| Crystal | Case | Method | Result |
|---|---|---|---|
| isolated neutral He–I diatomic system | lowest-lying state found, taken as positive with the positive pole at I | scalar-relativistic r2SCAN | dipole moment function μ(R) at R = 1.4 Å -2.08 D; dipole moment function μ(R) at R = 1.5 Å -1.81 D; dipole moment function μ(R) at R = 1.6 Å -1.56 D; dipole moment function μ(R) at R = 1.8 Å -1.14 D; dipole moment function μ(R) at R = 2 Å -0.81 D; dipole moment function μ(R) at R = 2.2 Å -0.56 D |
| isolated neutral H–Se diatomic system | lowest-lying state found, taken as positive with the positive pole at Se | scalar-relativistic r2SCAN | dipole moment function μ(R) at R = 1.2 Å -0.63 D |
| gaseous Al(OSiH2OSiH2OSiH2OSiH2CH3)(CH3CH(CH3)O)(CH3) | - | ωB97X-D3(BJ) | permanent electric dipole moment (μ) 1.91 D |
| gaseous MoCl(OEt) | name: chloro(ethoxo)molybdenum | ωB97M-V without VV10//ωB97X-D3(BJ) | magnitude of the dipole moment 3.13 D |
| gaseous Al(OSi(NH2)3)(CH3)2 | - | ωB97X-D3(BJ) | permanent electric dipole moment (μ) 4.28 D |
| gaseous Zn(C2H4)(C2H5) | - | ωB97X-D3(BJ) | permanent electric dipole moment (μ) 0.28 D |
| gaseous Ru(OSi(NH2)3)(EtCp) | - | ωB97X-D3(BJ) | permanent electric dipole moment (μ) 2.64 D |
| an isolated pair of neutral Al and Os atoms | lowest electronic state found, positive if the Os end is positive | scalar-relativistic r2SCAN | dipole moment function μ(R) at R = 2 Å 1.16 D; dipole moment function μ(R) at R = 2.2 Å 1.13 D |